DFT results

According to HSE06 hybrid DFT, a Si vacancy near the SiO2/4H-SiC(11-20) interface (on the 4H-SiC side, 6.8 Å from interface 1, site with 4 C nearest neighbors) (remark: one site in one model; shallow levels aren't counted; the defect moves or rebonds away from this site) has a thermodynamically stable charge state with EF at the 4H-SiC valence band maximum of 2 e and a stable charge state at the CBM of 4H-SiC of -3 e.